Calculated properties

Task: estimate the PET-OMat-S (machine-learned potential) result for Ba2HgSb2 in Cmc2_1.
Answer: lowest ω_opt(Γ) (< 0 if imaginary) 30.96 cm-1

Q: What does PET-OMat-S (machine-learned potential) give for Ni3CuAl3 in R3m?
A: The lowest ω_opt(Γ) (< 0 if imaginary) is 62.33 cm-1.

Q: What does MACE-MPA-0 (machine-learned potential) give for InAlSe2 in I4/mcm?
A: The lowest ω_opt(Γ) (< 0 if imaginary) is 19.78 cm-1.

Task: estimate the MACE-MPA-0+D3(BJ) (machine-learned potential) result for Al2NP in Cm.
Answer: lowest ω_opt(Γ) (< 0 if imaginary) 130.1 cm-1

Task: estimate the GGA-PBEsol result for BaAgGaGe2 in I-4m2.
Answer: lowest ω_opt(Γ) (< 0 if imaginary) -31.56 cm-1

Task: estimate the MACE-MPA-0 (machine-learned potential) result for Cr3Fe in R-3m.
Answer: lowest ω_opt(Γ) (< 0 if imaginary) 134.2 cm-1

Task: estimate the PET-OMAD-S (machine-learned potential) result for Pd2Ag2Al in I4/mmm.
Answer: lowest ω_opt(Γ) (< 0 if imaginary) 87.66 cm-1

Task: estimate the PET-OMat-S (machine-learned potential) result for Cr2Hf2C3 in C2/m.
Answer: lowest ω_opt(Γ) (< 0 if imaginary) 127.8 cm-1